compound & space group & system & theory & remark & result \\
\hline
DyCd$_2$ & P6/mmm & (11$\bar{2}$0)-oriented surface, film thickness 4.9 Å & r2SCAN & - & degree of spin polarisation around E$_F$ -35.30 %; maximum atom-resolved spin moment 4.698 Bohr magnetons \\
Fe$_2$Co$_3$Pd$_3$ & P3m1 & (11$\bar{2}$0)-oriented surface, film thickness 4.0 Å & HSE06 & - & calculated energy band gap 0.00 eV \\
Ta$_3$Cr$_5$N$_4$ & P4mm & neutral N vacancy (site 1 of 4), 48-atom simulation cell, with respect to the elemental phases & MACE-MPA-0 (machine-learned potential) & - & energy of formation 2.14 eV \\
TaPt$_4$ & I4/m & - & r2SCAN+SOC & - & N(E) within ~0.2 eV of E$_F$ 0.867 states/eV per atom \\
α-iron(II) molybdate & - & bismuth incorporated on the iron sublattice (site 1 of 2), site fraction 1/4 & PBEsol & - & N(E) within ~0.4 eV of E$_F$ 0.397 states/eV per atom; degree of spin polarisation around E$_F$ -89.97 %; net spin magnetisation per cell 11 Bohr magnetons; maximum atom-resolved spin moment 3.436 Bohr magnetons \\
TiTaV$_2$O$_6$ & R3 & - & r2SCAN & - & degree of spin polarisation around E$_F$ -23.24 %; maximum atom-resolved spin moment 2.157 Bohr magnetons \\
SrPbH$_6$ & R$\bar{3}$ & - & r2SCAN-L & - & atomic volume 11.7 Å3/atom \\
TaSi$_2$ & P3$_1$12 & - & OFR2 & - & N(E) within ~0.4 eV of E$_F$ 0.295 states/eV per atom \\
Sc$_3$Sb$_2$S & P$\bar{3}$m1 & (10$\bar{1}$0)-oriented surface, film thickness 13.6 Å & HSE06 & - & calculated energy band gap 0.00 eV \\
Li$_2$TlAsSeS$_3$ & Cm & - & PBEsol & - & avg. NN distance (S) 2.189 Å; avg. NN distance (Se) 2.342 Å \\
ScZr$_8$ & - & (10$\bar{1}$0) thin film, thickness ≈ 7 Å, indexed as {11-20} in the underlying hexagonal cell & mBEEF & - & workfunction 4.13 eV \\
Nb$_2$AsP & C2 & Si-on-P substitution (site 2 of 2), 1-in-9 replacement & r2SCAN+SOC & - & calculated energy separation between the highest filled and lowest empty states 0.000 eV \\
TaMo$_2$B$_2$ & P4/mbm & - & PET-MAD-S 1.6 (machine-learned potential) & - & formation energy from the elements -0.51 eV per atom \\
La$_2$PtAs$_2$ & P6$_3$/mmc & (10$\bar{1}$0)-oriented surface, film thickness 3.8 Å & PBEsol & - & electron affinity χ 2.76 eV \\
Hf$_3$TaS$_2$Se$_6$ & P2/m & 2D form, 1L nanosheet & HSE06+D3(BJ) & - & calculated energy band gap 0.00 eV \\
La$_2$ZnO$_4$ & P$\bar{1}$ & Se-on-O substitution (site 4 of 4), 1-in-16 replacement & HSE06 & - & mean distance between the dopant and the closest atom 2.268 Å; volumetric strain based on volume per atom 3.265 % \\
Ga2Al3 & R-3m & Zn substituting for Al (next to 6 Al and 6 Ga), 1 in 21 & HSEsol & doubtful & N(E) within ~0.4 eV of E$_F$ 0.308 states/eV per atom \\
CoPt$_2$ & I4$_1$/amd & (001)-oriented surface, film thickness 5.7 Å & r2SCAN+rVV10 & - & magnetic moment per atom 1.01 Bohr magnetons per atom \\
NiAlCu$_3$ & Cm & - & PBEsol & - & N(E) within ~0.4 eV of E$_F$ 0.473 states/eV per atom \\
Pt$_2$SSe$_2$Te & Pm & - & r2SCAN & - & N(E) within ~0.4 eV of E$_F$ 0.231 states/eV per atom \\
LaCN2F & - & (110) film, about 13 Å thick (on the ordered crystal's own axes), with H for the outermost F & PBEsol & - & ionisation energy 5.25 eV \\
MgZrAg & P4/nmm & - & r2SCAN & - & formation energy from the elements -0.14 eV per atom \\
Ba$_2$Pt$_3$PdGa$_4$ & C222 & neutral Pd-on-Ga antisite (site 1 of 3), 30-atom simulation cell, with respect to the elemental phases & r2SCAN & - & energy of formation 0.59 eV \\
CaF$_2$ & Fm$\bar{3}$m & Cr-on-Ca substitution, 1-in-8 replacement & PBEsol & - & net spin magnetisation per cell 4 Bohr magnetons; maximum atom-resolved spin moment 3.352 Bohr magnetons \\